Computed values

surface reaction CH₃OH(ads) + O(ads) → CH₃O(ads) + OH(ads) on Ru(10-15) by harmonic transition-state theory on optB88-vdW//rev-vdW-DF2 (remark: the same calculation in rev-vdW-DF2 missed its lab check on barriers; the barrier may be too low, as DFT didn't follow the whole path) => log10 of the forward rate constant in s⁻¹ (200 °C, per site at unit coverages) 8.5, log10 of the forward rate constant in s⁻¹ (300 °C, per site at unit coverages) 9.1, log10 of the forward rate constant in s⁻¹ (400 °C, per site at unit coverages) 9.5, log10 of the backward rate constant in s⁻¹ (300 °C, per site at unit coverages) 4.9
dissociation of adsorbed COOH into adsorbed COH and O on Mo(110) by harmonic transition-state theory on optB88-vdW//rev-vdW-DF2 (remark: the same calculation in rev-vdW-DF2 missed its lab check on barriers) => log10 of the forward rate constant in s⁻¹ (200 °C) 10.4, log10 of the forward rate constant in s⁻¹ (300 °C) 10.9, log10 of the forward rate constant in s⁻¹ (400 °C) 11.3, log10 of the backward rate constant in s⁻¹ (300 °C, per site at unit coverages) -2.9